We ran r²SCAN with HSE06 band edges on antisite hafnium on the strontium sublattice (HfSr) in tetragonal strontium hafnium oxide (#140) (remark: The perfect crystal gains by a distortion that a defect or a carrier set off in another calculation, so it is probably unstable at 0 K, and these numbers are for the undistorted form) and found that its ΔEb (classical, nonradiative hole capture, q = +1) is 2.88 eV.